Simulation summary

When tetragonal Hf₂SiGeO₈ (No. 119) is calculated with LDA, the ΔE_mix vs. I41/amd HfSiO₄ and I41/amd HfGeO₄ is 6.742 meV/atom.